Compound & Theory & Remark & Segregation energy from the same defect in bulk TiN (negative if bound) [eV] \\
\hline
diffusion of the F interstitial or interstitialcy along the Σ3 (111)[1-10] symmetric tilt grain boundary in rock-salt TiN & r2SCAN & not checked against measurements & -2.20 \\